Computed values

formula; space group; method; width of the hyperbolic range of photon energy [eV]; chroma C*; lightness L*; redness a*; yellowness b*; least plasma energy over polarisations [eV]
Y3NiC4; Immm; r²SCAN; 0.00; 6; 69; 1; 6; 1.89
ScTi3As2; I4mm; r²SCAN; 0.00; 5; 75; 2; 5; 2.33